| Formula | Space group | Functional | Remark | Electron effective mass [mₑ] |
|---|---|---|---|---|
| CuNa2CsO2 | I4/mmm, tetragonal | PBEsol | - | 0.53 |
| GaAgP2Se4S2 | C2, monoclinic | HLE17 | - | 0.32 |
| CuPS4 | P-1, triclinic | r2SCAN+D4 | doubtful | 1.53 |
| PNO2Br6 | C2/m, monoclinic | rVV10 | doubtful | 6.79 |
| Sn2CdBr6 | C2/m, monoclinic | r2SCAN+rVV10 | - | 0.55 |
| ZnMgSi2As4 | I-4, tetragonal | PBEsol | doubtful | 0.15 |
| SnZnPAs | R3m, rhombohedral | r2SCAN | doubtful: the gap is so narrow that the bands may be inverted | 0.05 |
| Be4Cd2S5Se | R3m, rhombohedral | r2SCAN | - | 0.39 |